Formula, Theory, Remark, "E_ad at the lower side of the step edge (isolated-atom reference, negative = stable) [eV]"
single Pd adatom at a densely packed step edge of Ir(100), RPBE, the same calculation in r2SCAN+rVV10 missed its lab check on metal adatoms, -3.694
"Zn monomer at a B step, the kind with triangular microfacets, on Zn(0001)", RPBE, the same calculation in r2SCAN+rVV10 missed its lab check on metal adatoms, -0.43
single Ag atom adsorbed at the B step edge (triangular microfacet) of Ti(0001), RPBE, the same calculation in r2SCAN+rVV10 missed its lab check on metal adatoms, -2.603
a single Cu adatom at a close-packed step of Pt(100), r2SCAN+rVV10, this method missed its lab check on metal adatoms; the program warned about an electronic state, -4.445
Pt monomer at an A step (square microfacet) on Os(0001), r2SCAN+rVV10, this method missed its lab check on metal adatoms, -7.081
In monomer at an A step (square microfacet) on Ag(111), PBEsol, the same calculation in r2SCAN+rVV10 missed its lab check on metal adatoms, -3.170
single Al adatom at a densely packed step edge of Rh(100), RPBE, the same calculation in r2SCAN+rVV10 missed its lab check on metal adatoms, -5.046